Calculated properties

* Sc2Y3AlN6 (P2/m): DFT-PBEsol theoretical ε(lowest unoccupied) − ε(highest occupied) 0.135 eV
* CdHgS2 (P3m1), (11-20) surface, 8.3 Å film: rev-vdW-DF2 surface energy γ 0.4 J/m²